{"compound": "BaTiV2O8", "space_group": "C2/m", "method": "DFT (PBEsol)", "me* [m₀]": 1.04}
{"compound": "CoNiInSb", "space_group": "Pmma", "system": "neutral In vacancy, 32-atom cell", "method": "r2SCAN meta-GGA", "DOS within ~0.4 eV of EF [states/eV per atom]": 0.549, "spin polarization P close to the Fermi level [%]": -17.57, "M_tot per cell [μB]": 9.657, "highest spin magnetic moment among all atomic sites [μB]": 1.535}
{"compound": "(100)-oriented La3Mn2N5 surface", "space_group": "Immm", "system": "5.4 Å film", "method": "r2SCAN meta-GGA", "remark": "not the ground state", "DOS within ~0.2 eV of EF [states/eV per atom]": 0.164, "spin polarization P close to the Fermi level [%]": 20.20, "highest spin magnetic moment among all atomic sites [μB]": 3.342}
{"compound": "(10-10)-oriented CsMnBr3 surface", "space_group": "P63/mmc", "system": "6.5 Å film", "method": "r2SCAN meta-GGA", "remark": "not the ground state", "ionization potential [eV]": 5.05}
{"compound": "(10-11)-oriented CaSn2Bi2 surface", "space_group": "R-3m", "system": "11.6 Å film", "method": "DFT (PBEsol)", "workfunction [eV]": 4.25}
{"compound": "(111)-oriented La6CSb2 surface", "space_group": "Fm-3m", "system": "5.8 Å film", "method": "r2SCAN meta-GGA", "surface energy [J m-2]": 0.67}
{"compound": "(110)-oriented Y3PdAg2 surface", "space_group": "P4/mmm", "system": "7.5 Å film", "method": "DFT (PBEsol)", "workfunction [eV]": 3.31}
{"compound": "InSb-IV", "space_group": "Cmcm", "system": "(110) surface, 4.3 Å film", "method": "DFT (PBEsol)", "mean nearest-neighbor separation [Å]": 2.945, "height difference between the highest and lowest nuclei in the film [Å]": 3.100, "smallest interatomic separation [Å]": 2.919}
{"compound": "Pd2CuIn", "space_group": "I4/mmm", "method": "DFT (PBEsol)", "cell volume per atom [Å³ per atom]": 14.9}
{"compound": "LaYBi2", "space_group": "R-3m", "system": "neutral Y antisite on the La site, 28-atom cell, from the pure elements", "method": "MACE-MPA-0 (machine-learned potential)", "E_f [eV]": 0.38}
{"compound": "(010)-oriented HgZn2SSe2 surface", "space_group": "Cm", "system": "6.0 Å film", "method": "r2SCAN meta-GGA", "ionization potential [eV]": 5.89}
{"compound": "Sc2Rh5ZnB2", "space_group": "P4/mbm", "system": "Se-on-B substitution, 1 in 8", "method": "DFT (PBEsol)", "DOS within ~0.4 eV of EF [states/eV per atom]": 0.351}
{"compound": "TlMnAlF6", "space_group": "P312", "method": "r²SCAN+rVV10", "highest spin magnetic moment among all atomic sites [μB]": 4.426}
{"compound": "Mg4Au3Ga", "space_group": "P4/mmm", "system": "Zn-on-Ga substitution, 1 in 4", "method": "DFT (PBEsol)", "remark": "doubtful", "DOS within ~0.4 eV of EF [states/eV per atom]": 0.263}
{"compound": "(100)-oriented LiVF6 surface", "space_group": "C2/m", "system": "11.3 Å film", "method": "HSE06 hybrid DFT", "mean nearest-neighbor separation [Å]": 1.787, "height difference between the highest and lowest nuclei in the film [Å]": 11.27, "smallest interatomic separation [Å]": 1.720}
{"compound": "In3Au2Sb3P2", "space_group": "C2/m", "method": "TM", "DOS within ~0.4 eV of EF [states/eV per atom]": 0.474}
{"compound": "(001)-oriented Sn3Sb2As surface", "space_group": "I4/mmm", "system": "17.9 Å film", "method": "r²SCAN+SOC", "remark": "doubtful", "DOS within ~0.2 eV of EF [states/eV per atom]": 0.448}
{"compound": "MgPtTe", "space_group": "F-43m", "system": "neutral Mg antisite on the Pt site, 24-atom cell", "method": "DFT (PBEsol)", "DOS within ~0.4 eV of EF [states/eV per atom]": 0.294}
{"compound": "Hf2Pt3S7Se3", "system": "neutral Pt antisite on the Hf site (next to 1 S and 5 Se) in a sheet, 30-atom cell, from the pure elements", "method": "MACE-MPA-0 (machine-learned potential)", "remark": "doubtful", "E_f [eV]": 3.17}
{"compound": "NbRh3Co3Al", "space_group": "Amm2", "method": "r2SCAN meta-GGA", "DOS within ~0.4 eV of EF [states/eV per atom]": 0.979}
{"compound": "(100)-oriented Y2Rh2Zn surface", "space_group": "C2/c", "system": "14.3 Å film", "method": "HSE06 hybrid DFT", "remark": "doubtful: it includes the strain energy of another functional's geometry", "surface energy [J m-2]": 1.35}
{"compound": "Cs2NiCl5", "space_group": "I4mm", "method": "r2SCAN meta-GGA", "formation energy [eV per atom]": -1.56}
{"compound": "LaCrO3", "space_group": "R-3c", "system": "Ba substituting for La, 1 in 8", "method": "DFT (PBEsol)", "remark": "doubtful", "M_tot per cell [μB]": 0.001, "highest spin magnetic moment among all atomic sites [μB]": 2.062}
{"compound": "LiRuO3", "space_group": "C2/m", "system": "neutral vacancy on the O sublattice (site 2 of 2), 30-atom cell, from the pure elements", "method": "MS0", "remark": "doubtful: it includes the strain energy of another functional's geometry", "E_f [eV]": 2.33}